DFT (r2SCAN) predicts that interstitial O in amorphous InGaZnO4 of low density (5.24 g/cm³) (at a site where it rests at charge 0 as a peroxide ion, with O bonded to Ga at 1.94 Å, Ga at 1.97 Å, and O bonded to Zn at 1.97 Å, In at 2.34 Å) (remark: a learned potential made the glass; not checked against measurements, and a related check on crystals missed; the RPA puts such levels lower in energy; one site in one model; includes a lasting rearrangement of the glass) has a (2−/0) charge transition level below the CBM of 0.75 eV.
r2SCAN+rVV10 predicts that the reaction [C2H3O2]* + Ru(EtCp)(dmpd) → dmpd* + [C2H3O2]Ru(EtCp) (Ru(EtCp)(dmpd) = (2,4-dimethylpentadienyl)(ethylcyclopentadienyl)ruthenium) at a full inhibitor layer of acetic acid (bound by AcOH + OH* → C2H3O2* + H2O; 3.4 per nm²), less one molecule per cell, on a-SiO2 with an OH site density of 4.1 sites/nm² (in-plane cell area 1.45 nm²) (remark: not checked against measurements; a higher saddle may lie on the way; from a constrained structure, not a true saddle; one patch of a glass that a learned potential made; the slab has a lower form) has a transition-state energy relative to the separated reactants of 3.53 eV and a barrier height measured from the adsorbed state of 4.30 eV.